Calculated properties

Formula & Space group & Case & Method & Remark & Result \\
\hline
cubic CdS & F-43m & Co interstitial (Co$_{i}$) & HSE & a lower state may be missing; less sure for a partly filled d or f shell; this method missed its lab check & transition level ε(+2/+1) measured from the VBM 1.45 eV; transition level ε(+2/+1) measured down from the CBM 0.65 eV \\
porous organosilicate glass (SiCOH) with a CH3:Si ratio of 2:3 (Si$_{27}$C$_{18}$O$_{45}$H$_{54}$ model) & - & reaction Si-O + HCl → Si-Cl + H-O of one molecule with one Si-O bond, one bond chosen as representative, 1.62 Å long, coordination 3 O + 1 C at the attacked Si and 2 Si at the leaving O, angle at that O 141° & rev-vdW-DF2 on r2SCAN+rVV10 geometries & the same calculation in r2SCAN+rVV10 missed its lab check on reaction energies; the glass is a bond-switching model & Δ$_{r}$E relative to the infinitely separated molecule and glass, negative if exoergic 0.35 eV \\
(101) face of alpha-cristobalite SiO$_{2}$ carrying 4.9 hydroxyls per square nanometre as single silanols & - & C atom (in C8H21HfN2O2; bonded to 3 H and N; one of 2 alike) of the adsorbed product of the step O-Hf(NEtMe)3* + glycol → O-Hf(NEtMe)2(OCH2CH2OH)* + HNEtMe (earlier: Hf(NEtMe)4 binds at O-H and loses NEtMe as HNEtMe), coverage = 0.61/nm2 & HSE06 ΔSCF on r2SCAN+rVV10 geometries & its lab check passed, but had no case like this; the product may have lower forms & C 1s binding energy (referenced to the vacuum level of the adsorbate-free surface, calibrated to one measured line) 290.93 eV \\
m-Hf$_{0.5}$Zr$_{0.5}$O$_{2}$ (-101) slab in vacuum (P21/c, 4 cation layers) & - & Hf and Zr ordered on alternating planes, unpassivated & r2SCAN+rVV10 & not checked against measurements; the film left that phase as it relaxed, and what it became depends on the search & mean effective coordination number CN_eff for cation plane 1 from the top surface and its counterpart from the bottom surface 5.0; mean effective coordination number CN_eff for cation plane 2 from the top surface and its counterpart from the bottom surface 7.2 \\
gaseous SeI2 & - & name: selenium diiodide & ωB97M-V//ωB97X-D3(BJ) & - & contribution of selenium 4p atomic orbitals to the molecular orbital holding the excess electron in the relaxed anion 48 %; contribution of iodine 5p atomic orbitals to the molecular orbital holding the excess electron in the relaxed anion 47 %; r$_{rms}$ of the extra electron's orbital in the relaxed anion 2.4 Å \\
the product complex of the gas-phase ligand exchange IrCl3 + Zn(C2H5)2 → Ir(C2H5)Cl2 + Zn(C2H5)Cl & - & triplet & ωB97X-D3(BJ) & - & Ir-Cl bond length (bond that breaks during the reaction) 2.45 Å; MBO of the Ir–Cl bond that breaks in the reaction 0.46; Zn-C bond length (bond that breaks during the reaction) 4.95 Å; MBO of the Zn–C bond that breaks in the reaction 0.00; Ir–C separation for the bond created by the reaction 2.03 Å; bond order (Mayer) of the Ir–C bond formed on going from reactants to products 0.99 \\
an extra Al atom in amorphous TeO2 & - & charge +3, mean over cells' lowest sites & r²SCAN & this method missed its lab check; a learned potential made the glass & d$_{NN}$ of Al 1.76 Å \\
amorphous oxide with a metal composition of In:Ga:Zn = 1:3:2 & - & Ga atom (bonded to 4 O; 2.63 Å from the defect) at an O vacancy holding one H (charge -1; as H on metal; the missing O was bonded to 1 In and 3 Ga; nearest metals Ga at 1.8 Å, Ga at 2.2 Å, In at 2.2 Å, Ga at 2.4 Å and Ga at 3.0 Å) & HSE06 on r2SCAN geometries & such values missed their lab check; a learned potential made the glass; metals trap two of the electrons, and in HSE06 such forms are almost never as stable as charge +1; includes a lasting rearrangement of the glass & quadrupole interaction constant C_Q of the ⁷¹Ga nucleus 14.9 MHz \\
AlN(10-10) slab with a single H adsorbed on every top-layer N and a single NH$_{2}$ on every top-layer Al & - & band of the rock of NH2 bonded to Al (mixed with the Al-N stretch of NH2 bonded to Al; 6 modes per cell) at the reacting site before the step N-H* + MoO2Cl2 → N-MoO2Cl* + HCl, slab model with a cell area of 0.9 nm² & r2SCAN+rVV10 & - & intensity-weighted mean harmonic frequency 730 cm⁻¹; ω$_{harm}$ (D in place of H) 548 cm⁻¹ \\
AlMe2(OiPr) adsorbed on bare Ru(0001) & - & coverage 0.99 per nm², reacted: split into AlC4H10O (on Ru) and CH3 (on Ru), 1 Al-C bond opened & vdW-DF2 & the same calculation in r2SCAN+rVV10 missed its lab check; counts from the monomer, though the vapour can be largely dimers; other products may be lower & adsorption energy with surface reaction, referenced to the gas-phase molecule (exothermic negative) -1.44 eV \\
pristine W(110) & - & reaction MoOCl4 → MoOCl3* + Cl* at a full inhibitor layer of aniline (bound by aniline → C6H6N* + ½ H2; 2.0 per nm²), less one molecule per cell,, 1.48 nm² supercell, gas pressure 10 Pa & transition-state theory on optB88-vdW//r2SCAN+rVV10 & not checked against measurements; with estimated vibrations & log10 of the rate constant from the adsorbed state in s⁻¹ at 400 °C 11.7 \\
Zn(C2H5)(dmap) adsorbed on Ni(111) & - & dmap: 1-dimethylamino-2-propoxide & optB88-vdW//rev-vdW-DF2 & the same calculation in rev-vdW-DF2 missed its lab check & surface binding energy of the adsorbate, E$_{b}$ (negative if bound) -2.45 eV; formation energy with Zn(s), CH$_{4}$(g), H$_{2}$O(g), NH$_{3}$(g) and H$_{2}$(g) as reference species 3.82 eV \\
Ni(CH$_{2}$CHCH$_{2}$)(CH$_{2}$CHCH)* → Ni(CH$_{2}$CHCH$_{2}$)* + CH$_{2}$CHCH* over Ni-terminated δ-Ni$_{2}$Si (100) (b < a < c) & - & - & rev-vdW-DF2 & this method missed its lab check; the saddle has no imaginary mode on a rigid slab & reaction barrier measured from the adsorbed reactant 0.41 eV \\
an isolated pair of neutral Ne and Br atoms & - & lowest electronic state found, spin-unrestricted & scalar-relativistic r2SCAN & - & ⟨S^2⟩ at 2.8 Å separation 0.75 \\
monoclinic CuAl & C2/m & (100)-oriented surface, outer planes as cut: Al/Cu/AlCu/Cu at depths of 0.0/0.1/1.2/2.3 Å, axes: 12.1 × 4.1 × 6.9 Å & rev-vdW-DF2 & not checked against measurements & workfunction 4.30 eV \\
Ge(111) with an overlayer of GeO$_{2}$ & - & Ge atom (bonded to 3 O at 1.74 to 1.76 Å and 1 Ge at 2.48 Å; 1.6 Å into the amorphous GeO2 from the interface) in a stack & HSE06 ΔSCF & atoms' shifts narrowly missed their lab check; one small model of the interface; includes this model's interface dipole & ΔBE(Ge 2p) vs. the mean in the Ge interior 1.35 eV \\